First-principles data

r²SCAN predicts that a-Si0.52Al0.35Y0.13O1.392N0.246 (remark: a learned potential made the glass) has a static relative permittivity of 8.000.
r²SCAN gives amorphous In70Sn18Zn12 oxide (remark: a learned potential made the glass) a static relative permittivity of 16.016.